Computed values

* elementary step MoI$_4$* → MoI$_3$* + I* on CH$_3$-covered Mo(110) with 7.1 preadsorbed CH$_3$ per nm², 1.12 nm² cell: rev-vdW-DF2 (remark: this method missed its lab check on clean surfaces' barriers; the layer rearranges into a higher form than its reference, and a lower one may exist) energy of the transition state relative to the gas-phase reactant -0.72 eV
* CpRu(CO)2(C2H5)(ads) → CpRu(CO)2(C2H4)(ads) + H(ads) on Ru(10$\bar{1}$5) at a C$_2$H$_5$ precoverage of 4.1 nm⁻², 1.69 nm² cell: optB88-vdW//rev-vdW-DF2 (remark: the same calculation in rev-vdW-DF2 missed its lab check on clean surfaces' barriers; any barrier to entering the layer is left out) energy of the transition state relative to the gas-phase reactant -0.86 eV
* *SiHF$_3$ → *SiHF$_2$ + *F over Rh(100): RPBE//rev-vdW-DF2 (remark: it probably has a faster way to split; DFT didn't follow the whole path) energy of the transition state relative to the gas-phase reactant 1.21 eV